Simulation summary

orthorhombic sodium trichlorostannate in No. 44 by r2SCAN+rVV10 -> ρ_calc 2.92 g/cm³, cohesive energy 3.24 eV/atom
cubic TaRe in No. 227 by DFT-PBE -> ρ_calc 18.67 g/cm³, cohesive energy 8.16 eV/atom, density of states at the Fermi level 0.75 per eV per atom
orthorhombic zirconium diantimonide in No. 58 by DFT-r2SCAN -> ρ_calc 7.48 g/cm³, ΔE vs. competing phases -18 meV atom⁻¹, cohesive energy 4.23 eV/atom, density of states at the Fermi level 0.17 per eV per atom
hexagonal Ba3La2Si3 in No. 193 by DFT-r2SCAN -> ρ_calc 4.61 g/cm³, cohesive energy 3.93 eV/atom, density of states at the Fermi level 0.17 per eV per atom
monoclinic Dy2SiTe in No. 6 by DFT-r2SCAN -> ρ_calc 7.32 g/cm³, ΔE vs. competing phases 44 meV atom⁻¹, density of states at the Fermi level 0.18 per eV per atom
rhombohedral MgAgSn in No. 166 by DFT-r2SCAN -> ρ_calc 5.97 g/cm³, cohesive energy 2.65 eV/atom, density of states at the Fermi level 0.393 per eV per atom
hexagonal La2Ni2I in No. 194 by r2SCAN+rVV10 -> ρ_calc 6.77 g/cm³, ΔE vs. competing phases -61 meV atom⁻¹, cohesive energy 4.72 eV/atom, density of states at the Fermi level 0.84 per eV per atom
cubic Fe6Co9Cu in No. 221 by DFT-r2SCAN -> ρ_calc 8.52 g/cm³, ΔE vs. competing phases 35 meV atom⁻¹, cohesive energy 4.78 eV/atom, density of states at the Fermi level 0.30 per eV per atom